Calculations on a vacancy–Zn defect pair (Va_In–Zn_In) in c-indium(III) oxide (on the In site with 6 O neighbours at a mean 2.18 Å and the In site with 6 O neighbours at a mean 2.19 Å, net spin 0 μB at charge -2 and 1 μB at charge -3, in a metastable form at charge -2) with HISS (remark: one charge is never the lowest (negative U); the pair isn't bound at some charges; this method missed its lab check) yield a (2−/3−) thermodynamic transition level above the valence band edge of 2.88 eV and a (2−/3−) thermodynamic transition level below the conduction band edge of 0.66 eV.
With PBEsol on r2SCAN geometries, we obtain for Fe_i in amorphous Si₃N₄ (mean over cells' lowest sites) (remark: not checked against measurements; a learned potential made the glass; the guest binds to a flaw of the glass in some cells; this method may prefer other sites; charge or spin leaves the guest in some cells) a (0/−) thermodynamic transition level above the valence band edge of 1.78 eV.
Calculations on V interstitial in a-Si₃N₄ (mean over cells' lowest sites) with PBEsol on r2SCAN geometries (remark: not checked against measurements; a learned potential made the glass; the guest binds to a flaw of the glass in some cells; charge or spin leaves the guest in some cells; this method may prefer other sites; inside a band) yield a (4+/3+) thermodynamic transition level above the valence band edge of -0.76 eV.
With HISS, we obtain for a vacancy–C defect pair (Va_As–C_As) in zinc blende gallium arsenide (net spin 1 μB at charge -1 and 0 μB at charge -2) (remark: one charge is never the lowest (negative U); the pair isn't bound at some charges; this method missed its lab check) a (−/2−) thermodynamic transition level above the valence band edge of 1.45 eV and a (−/2−) thermodynamic transition level below the conduction band edge of 0.27 eV.
With G0W0 from r2SCAN + r2SCAN relaxation energies, we obtain for interstitial Au in YAG (Y3Al5O12) (space group Ia-3d) (remark: a lower state may be missing; spin-orbit coupling matters here, and is left out; less sure for a partly filled d or f shell; a charge may not be stable; an unsure finite-size correction; the carriers may be the host's own; the host's gap may be too narrow; not converged with the cell's size; not checked against measurements) a (5+/3+) thermodynamic transition level above the valence band edge of 0.05 eV.
With r2SCAN+rVV10 + spin-orbit coupling, we obtain for an adatom of Cl on free-standing monolayer SnO (remark: such values missed their lab check) a (+/−) thermodynamic transition level above the valence band edge of 1.24 eV, a (+/−) thermodynamic transition level below the conduction band edge of 2.16 eV and an absolute (+1/-1) transition level (vacuum level = 0) of -4.62 eV.
With DD-RSH-CAM, we obtain for a substitutional Sb impurity at the Se site (Sb_Se) in ordered Mg₀.₂₅Zn₀.₇₅Se (space group P4̄3m) (an ordered alloy) (remark: this method missed its lab check) a (0/−) thermodynamic transition level above the valence band edge of 1.67 eV and a (0/−) thermodynamic transition level below the conduction band edge of 1.70 eV.
Calculations on Nb substituting for W next to P substituting for Se in free-standing single-layer 2H-WSe₂ with r2SCAN+rVV10 + spin-orbit coupling (remark: depends on the cell's size; a carrier spreads over the cell; such values missed their lab check) yield a (0/−) thermodynamic transition level above the valence band edge of 0.41 eV, a (0/−) thermodynamic transition level below the conduction band edge of 1.00 eV and an absolute (0/-1) transition level (vacuum level = 0) of -4.68 eV.
Calculations on a substitutional Sr impurity at the Ti site (Sr_Ti) in rutile (titanium dioxide) with hybrid DFT (HSE06) (remark: the host's gap is unsure) yield a (0/2−) thermodynamic transition level above the valence band edge of 1.04 eV and a (0/2−) thermodynamic transition level below the conduction band edge of 2.37 eV.
With r2SCAN with HSE06 band edges + a hydrogenic model with r2SCAN's band mass, we obtain for Se on N's site in Ta3N5 (space group Cmcm) (on the 8f site with 3 Ta neighbours at a mean 2.01 Å) (remark: this method missed its lab check) a (+/0) thermodynamic transition level above the valence band edge of 2.27 eV and a (+/0) thermodynamic transition level below the conduction band edge of 0.00 eV.
Calculations on a substitutional C impurity at the Al site (C_Al) in ordered In₀.₂₅Al₀.₇₅As (space group P4̄3m) (an ordered alloy) with G0W0 from r2SCAN + r2SCAN relaxation energies (remark: not converged with the cell's size; not checked against measurements) yield a (+/0) thermodynamic transition level above the valence band edge of 1.45 eV and a (0/−) thermodynamic transition level above the valence band edge of 1.75 eV.
With r2SCAN with HSE06 band edges, we obtain for Pd on Sr's site in cubic SrTiO3 (space group Pm-3m) (remark: less sure for a partly filled d or f shell; the host's gap is unsure) a (2+/+) thermodynamic transition level above the valence band edge of 1.07 eV, a (2+/+) thermodynamic transition level below the conduction band edge of 2.26 eV, a (+/0) thermodynamic transition level above the valence band edge of 1.52 eV and a (+/0) thermodynamic transition level below the conduction band edge of 1.81 eV.